DFT results

* InGeSe (R-3m), at 300 K: r2SCAN+rVV10 frequency ω at which the normalized cumulative κ_L reaches 50% 47 cm-1, frequency ω at which the normalized cumulative κ_L reaches 90% 95 cm-1
* GaAl2As3 (Cc), at 300 K: r2SCAN frequency ω at which the normalized cumulative κ_L reaches 50% 50 cm-1, frequency ω at which the normalized cumulative κ_L reaches 90% 117 cm-1
* Ba3Ge2B6O16 (P-1), at 600 K: r2SCAN frequency ω at which the normalized cumulative κ_L reaches 50% 64 cm-1, frequency ω at which the normalized cumulative κ_L reaches 90% 336 cm-1
* spinel MnCr2S4 (Fd-3m), at 300 K: r2SCAN frequency ω at which the normalized cumulative κ_L reaches 50% 63 cm-1, frequency ω at which the normalized cumulative κ_L reaches 90% 160 cm-1
* MgTiIrGa (F4̄3m, No. 216), T/K = 300: r2SCAN frequency ω at which the normalized cumulative κ_L reaches 50% 56 cm-1, frequency ω at which the normalized cumulative κ_L reaches 90% 116 cm-1
* orthorhombic calcium zirconate (Pnma, No. 62), T/K = 600: r2SCAN frequency ω at which the normalized cumulative κ_L reaches 50% 79 cm-1, frequency ω at which the normalized cumulative κ_L reaches 90% 302 cm-1
* AlTi4N3 (P63/mmc), at 600 K: r2SCAN frequency ω at which the normalized cumulative κ_L reaches 50% 176 cm-1, frequency ω at which the normalized cumulative κ_L reaches 90% 267 cm-1
* CdZnSn₂Sb₄ (I4̄, No. 82), T/K = 300: r2SCAN+rVV10 frequency ω at which the normalized cumulative κ_L reaches 50% 26 cm-1, frequency ω at which the normalized cumulative κ_L reaches 90% 67 cm-1
* Na₃SnSi₃O₉F (C2/m, No. 12), T/K = 600: r2SCAN frequency ω at which the normalized cumulative κ_L reaches 50% 55 cm-1, frequency ω at which the normalized cumulative κ_L reaches 90% 308 cm-1
* SrMg(SO₄)₂ (R3̄, No. 148), T/K = 600: r2SCAN frequency ω at which the normalized cumulative κ_L reaches 50% 71 cm-1, frequency ω at which the normalized cumulative κ_L reaches 90% 317 cm-1
* CuMgCoO₄ (Imma, No. 74), T/K = 600: r2SCAN+U frequency ω at which the normalized cumulative κ_L reaches 50% 89 cm-1, frequency ω at which the normalized cumulative κ_L reaches 90% 228 cm-1
* CrNbSe₄S (P2₁/m, No. 11), T/K = 600: r2SCAN+rVV10 frequency ω at which the normalized cumulative κ_L reaches 50% 52 cm-1, frequency ω at which the normalized cumulative κ_L reaches 90% 120 cm-1
* LaAgO3 (Pbcm), at 600 K: r2SCAN frequency ω at which the normalized cumulative κ_L reaches 50% 49 cm-1, frequency ω at which the normalized cumulative κ_L reaches 90% 141 cm-1
* ScV(PO4)2 (C2/m), at 600 K: r2SCAN+U frequency ω at which the normalized cumulative κ_L reaches 50% 96 cm-1, frequency ω at which the normalized cumulative κ_L reaches 90% 274 cm-1
* Tl3Sc3PaS8 (R-3m), at 300 K: r2SCAN+rVV10 frequency ω at which the normalized cumulative κ_L reaches 50% 64 cm-1, frequency ω at which the normalized cumulative κ_L reaches 90% 238 cm-1
* gold(I) fluoride (P2₁/m, No. 11), T/K = 300: r2SCAN+rVV10 frequency ω at which the normalized cumulative κ_L reaches 50% 63 cm-1, frequency ω at which the normalized cumulative κ_L reaches 90% 145 cm-1
* Ag2InGaTe2Se2 (C2), at 300 K: r2SCAN+rVV10 frequency ω at which the normalized cumulative κ_L reaches 50% 29 cm-1, frequency ω at which the normalized cumulative κ_L reaches 90% 82 cm-1
* CdSnAsP (Cc, No. 9), T/K = 300: r2SCAN+rVV10 frequency ω at which the normalized cumulative κ_L reaches 50% 30 cm-1, frequency ω at which the normalized cumulative κ_L reaches 90% 73 cm-1
* NaYbSiO₄ (Pnma, No. 62), T/K = 600: r2SCAN frequency ω at which the normalized cumulative κ_L reaches 50% 58 cm-1, frequency ω at which the normalized cumulative κ_L reaches 90% 173 cm-1
* PbFCl-type barium fluoroiodide, T/K = 300: r2SCAN+rVV10 frequency ω at which the normalized cumulative κ_L reaches 50% 51 cm-1, frequency ω at which the normalized cumulative κ_L reaches 90% 91 cm-1
* Ba4CaMn2MoO12 (R3m), at 300 K: r2SCAN+U frequency ω at which the normalized cumulative κ_L reaches 50% 54 cm-1, frequency ω at which the normalized cumulative κ_L reaches 90% 290 cm-1
* NiGa2CrO6 (C2/c), at 600 K: r2SCAN+U frequency ω at which the normalized cumulative κ_L reaches 50% 71 cm-1, frequency ω at which the normalized cumulative κ_L reaches 90% 187 cm-1
* Ba₃Cr₂WO₉ (P6₃/mmc, No. 194), T/K = 300: r2SCAN+U frequency ω at which the normalized cumulative κ_L reaches 50% 59 cm-1, frequency ω at which the normalized cumulative κ_L reaches 90% 227 cm-1
* MnGaTeO₆ (C2/c, No. 15), T/K = 300: r2SCAN+U frequency ω at which the normalized cumulative κ_L reaches 50% 80 cm-1, frequency ω at which the normalized cumulative κ_L reaches 90% 227 cm-1
* calcium metavanadate (C2/m, No. 12), T/K = 300: r2SCAN frequency ω at which the normalized cumulative κ_L reaches 50% 112 cm-1, frequency ω at which the normalized cumulative κ_L reaches 90% 515 cm-1
* Sr₂MnSn₂O₈ (C2/m, No. 12), T/K = 600: r2SCAN+U frequency ω at which the normalized cumulative κ_L reaches 50% 58 cm-1, frequency ω at which the normalized cumulative κ_L reaches 90% 143 cm-1
* Ba₂CrTaO₆ (P6₃/mmc, No. 194), T/K = 300: r2SCAN+U frequency ω at which the normalized cumulative κ_L reaches 50% 63 cm-1, frequency ω at which the normalized cumulative κ_L reaches 90% 238 cm-1
* Y₃MnInS₇ (P6₃, No. 173), T/K = 600: r2SCAN frequency ω at which the normalized cumulative κ_L reaches 50% 37 cm-1, frequency ω at which the normalized cumulative κ_L reaches 90% 110 cm-1
* alpha-lead dioxide, T/K = 300: r2SCAN frequency ω at which the normalized cumulative κ_L reaches 50% 52 cm-1, frequency ω at which the normalized cumulative κ_L reaches 90% 186 cm-1
* AlRuO₄ (P2₁/c, No. 14), T/K = 300: r2SCAN frequency ω at which the normalized cumulative κ_L reaches 50% 108 cm-1, frequency ω at which the normalized cumulative κ_L reaches 90% 264 cm-1
* dicalcium ruthenate (Pbca, No. 61), T/K = 600: r2SCAN frequency ω at which the normalized cumulative κ_L reaches 50% 75 cm-1, frequency ω at which the normalized cumulative κ_L reaches 90% 232 cm-1
* Ba₂SiTe₂S₂ (P2₁/m, No. 11), T/K = 600: r2SCAN+rVV10 frequency ω at which the normalized cumulative κ_L reaches 50% 31 cm-1, frequency ω at which the normalized cumulative κ_L reaches 90% 70 cm-1